La3In2Al3O12 (Ia-3d); r²SCAN; volumetric mass density 5.79 g/cm³; cohesive energy 6.21 eV/atom
Cu2BeSiTe3Se (P1); r²SCAN; E_f -0.27 eV/atom
Ni2GeTe (P3m1); r²SCAN; G 25 GPa; modulus of elasticity in tension 64 GPa
TlIn2O3(OH)3 (Pnma), (100) face; HSE06, as a correction to r²SCAN+rVV10; HSE06 E_vac − E_VBM at the most stable surface 7.97 eV; electron affinity (EA) from the HSE06 hybrid functional 5.09 eV
MnCo3Al4 (R-3m), (10-11) face; r²SCAN; work function 3.80 eV
RhCuAl2 (Cmme), (111) face; r²SCAN; work function 4.38 eV
Pt6CuTe (Fm-3m); r²SCAN+rVV10; G 40 GPa; modulus of elasticity in tension 114 GPa
Ta2Ni10BiSe3 (Amm2); r²SCAN+rVV10; volumetric mass density 9.59 g/cm³; ΔE vs. competing phases 24 meV atom⁻¹; cohesive energy 5.08 eV/atom; D(E_F) 0.34 per eV per atom
Zn2GaPN4 (Pmn2_1); r²SCAN; E_f -0.58 eV/atom
TiAl8C7 (R-3m); r²SCAN; net magnetization 0.00 Bohr magnetons per atom
Cu3TaSe2S2 (Cmm2), As on Se's site; the study of a defect in HSE06 (with r²SCAN's lattice and size correction); donor ionisation energy E_C − E_D calculated with HSE06 2.58 eV; HSE06 defect acceptor level above the VBM 0.80 eV; HSE06 depth of the defect's deepest level from the nearer band edge 0.80 eV
MgTi3O6 (R3); r²SCAN; net magnetization 0.20 Bohr magnetons per atom
CaGd2BeAl2Si2O12 (I41/acd); HSE06 (remark: the magnetic order is undecided); highest magnetic moment on any atom 6.87 μB; saturation magnetisation μ_0M_s 0.00 T; energy by which FM order is favored over the best competing order 0.0 meV per magnetic atom
La2CdAsP3 (P2_1); r²SCAN; net magnetization 0.00 Bohr magnetons per atom
GeC11F24 (P1), no spin; rev-vdW-DF2; calculated E_gap 1.30 eV
tungsten hexaazide (P-3), (10-12) face; r²SCAN+rVV10 (remark: perhaps lowered by a distortion); specific surface energy 0.15 J/m2
Zr5TlB8Bi (P-6m2); r²SCAN+rVV10; average volume per atom 13.4 Å³/atom
Ta5FeRu6 (Immm); r²SCAN; bulk elastic modulus 259 GPa
Hf2Zr5B4N4 (R3m), (0001) face; r²SCAN; work function 4.57 eV
ScAu2 (I4/mmm), (110) face; r²SCAN; specific surface energy 1.20 J/m2
La3MgAl8 (P-4m2); r²SCAN; E_f -0.40 eV/atom
Hf2TaWC4 (P63/mmc); r²SCAN; E_f -0.76 eV/atom
La3PrSi4O5N6 (P2_13); HSE06 (remark: 4f levels left out); calculated E_gap 4.73 eV
TaWTcC2N (Amm2); r²SCAN; E_f -0.44 eV/atom